First-principles data

Al$_{3}$Li$_{2}$NiZr$_{3}$ (P-62m, No. 189) by PBEsol+DMFT → largest lasting moment of a d shell in the paramagnet 0.038 μB, largest instantaneous moment of a d shell 0.998 μB, mass enhancement of the quasiparticles 1.011